Simulation summary

Calculations on MnFe4Al3 (P4/mmm) with r²SCAN (remark: doubtful: it relaxed to a cell whose proportions differ from the given one's by over 8%) yield a density of states within about 0.2 eV of the Fermi level of 0.683 states/eV per atom, a spin polarisation near the Fermi level of -39.00 % and a largest spin moment on one atom of 3.128 μB.
Calculations on the (11-20) surface of CsSrBiBr6 (P312) (3.8 Å film) with HISS yield a calculated band gap of 3.82 eV.
Calculations on YScAuAg (P4mm) with PET-OMAD-S (machine-learned potential) yield a volume of 20.8 Å³ per atom.
Calculations on Ta3Fe3Co5Sn (Cm) with GGA-PBEsol yield a density of states within about 0.4 eV of the Fermi level of 1.163 states/eV per atom, a spin polarisation near the Fermi level of -22.37 %, a largest spin moment on one atom of 1.812 μB and an energy of mixing from Ta3Fe8Sn and Ta3Co8Sn in the R3m structure of 0.402 meV/atom.
Calculations on AgZnPO4 (I-4) with sX-LDA yield a calculated band gap of 3.97 eV.
Calculations on a neutral H interstitial in Cd2HgS3 (P63mc) (36-atom cell) with HSE06 (remark: doubtful: the k-mesh, or the interpolation on it, may be too coarse) yield a calculated widest gap near the Fermi level of 0.864 eV.
Calculations on IrRh2NiAl4 (Amm2) with GGA-PBEsol yield a volume of 12.9 Å³ per atom.
With GGA-PBEsol, we obtain for the (1 0 0) surface of TaCo3 (I4/mmm) (thickness t = 3.6 Å) a net moment of 0.67 μB per atom.
Calculations on a (100)-oriented film of Y2Au2Pb (thickness ≈ 8 Å, Ag substituted for the outermost Au) with HSE06 yield a calculated band gap of 0.00 eV.
Calculations on the (110) surface of Sc4WRu5 (P4/mmm) (8.9 Å film) with GGA-PBEsol yield a density of states within about 0.2 eV of the Fermi level of 0.841 states/eV per atom.
With r²SCAN, we obtain for Sc2Ti2Ni8Al3Ga (Cm) a density of 6.104 g/cm³, a mean distance to the nearest neighbour of 2.457 Å, a lattice constant a of 17.13 Å, a lattice constant b of 4.022 Å, a lattice constant c of 6.968 Å and a β of the conventional cell of 114.0 °.
Calculations on a neutral tantalum antisite on the titanium site in Ti2TaMoS8 (Imm2) (periodic cell with 24 atoms) with r²SCAN+D3(BJ) yield a mean outward shift of the defect site's first shell of neighbours of 0.015 Å and a largest shift of a host atom of 0.026 Å.
With HSE12, we obtain for a (110)-oriented film of Fr2Se (thickness ≈ 15 Å, Rb substituted for the outermost Fr) an ionization potential of 4.01 eV.
With GGA-PBEsol, we obtain for the (0 0 1) surface of HfTi4N4 (I4/m) (thickness t = 8.4 Å) a surface energy of 1.67 J/m².
With HSE06+D3(BJ), we obtain for a neutral arsenic vacancy in TeAsI (C2/m) (36-site supercell, all Δμ = 0 relative to the elemental phases) (remark: doubtful: it includes the strain energy of another functional's geometry) a defect formation energy of 1.72 eV.
With r²SCAN+SOC, we obtain for the (10-10) surface of MgCdZnS3 (P63mc) (thickness t = 6.9 Å) (remark: doubtful: it includes the strain energy of another functional's geometry) a surface energy of 0.76 J/m².
Calculations on a neutral scandium interstitial in ScCu6O8 (Fm-3m) (periodic cell with 30 atoms) with mBEEF yield a density of states within about 0.4 eV of the Fermi level of 0.426 states/eV per atom.
With GGA-PBEsol, we obtain for the (10-10) surface of Mg4Au3As (R-3m) (4.0 Å film) a surface energy of 0.92 J/m².
With r²SCAN, we obtain for substitutional phosphorus on the tellurium site in K2PtTe2 (C2/m) (1 of 14 replaced) a lattice constant a of 8.872 Å, a lattice constant b of 10.26 Å, a lattice constant c of 3.966 Å, a mean distance from the doped site to its 2 nearest neighbours of 2.325 Å and a change in volume per atom of -1.170 %.
With MACE-MPA-0 (machine-learned potential), we obtain for ZrNi6Si6 (P6/mmm) a shear modulus (Hill average) of 107.5 GPa, a Young's modulus (Hill average) of 269.5 GPa, an elastic constant C11 of 293.8 GPa, an elastic constant C12 of 105.2 GPa, an elastic constant C13 of 88.38 GPa and an elastic constant C33 of 535.7 GPa.
Calculations on the (0 1 0) surface of cadmium metastannate (P21/m) (thickness t = 11.4 Å) with SG4 yield an electron affinity of 4.76 eV.
Calculations on ordered In0.6Al0.4Sb (R3m) with GGA-PBEsol yield a volume of 32.3 Å³ per atom.
With r²SCAN, we obtain for a neutral Br interstitial in Cs2NbBr2I4 (I4/mmm) (36-atom cell) a largest shift of a host atom of 1.491 Å.
With HSE06, we obtain for P substituting for Te (site 2 of 3) in Cd3SeTe2 (P-4m2) (1 in 8) a calculated widest gap near the Fermi level of 1.202 eV and a calculated gap between filled and empty levels of 0.000 eV.
Calculations on the (0001) surface of YLuO3 (R-3) (9.9 Å film) with GGA-PBEsol yield an ionization potential of 3.52 eV.
With r²SCAN+rVV10, we obtain for a two-dimensional crystal of Pt2PdSe6 (P-31m) (number of layers: 1) an electron affinity of 4.65 eV.
Calculations on a neutral Te vacancy (site 1 of 3) in a sheet of Sb4Se3Te3 (20-atom cell) with r²SCAN yield a height between the outermost atoms of 7.230 Å, a mean outward shift of the defect site's first shell of neighbours of -0.161 Å and a largest shift of a host atom of 0.426 Å.
With GGA-PBEsol, we obtain for the (1 1 0) surface of Fr2NaInF6 (Fm-3m) (thickness t = 12.7 Å) a surface energy of 0.33 J/m².
Calculations on substitutional lead on the scandium site in discandium carbide (P-3m1) (1 of 18 replaced) with TM yield a density of states within about 0.4 eV of the Fermi level of 0.744 states/eV per atom.
Calculations on the (100) surface of MnCo5Zn2 (I4/mmm) (4.0 Å film) with SevenNet-l3i5 (machine-learned potential) yield a surface energy of 1.30 J/m².
With optPBE-vdW, we obtain for substitutional cadmium on the zinc site in HfPdZn4 (P6/mmm) (1 of 24 replaced) (remark: doubtful: it includes the strain energy of another functional's geometry) a substitution energy of 0.57 eV.
Calculations on the (100) surface of SrIr2SnSb (P4/nmm) (6.6 Å film) with r²SCAN+SOC yield a work function of 3.78 eV.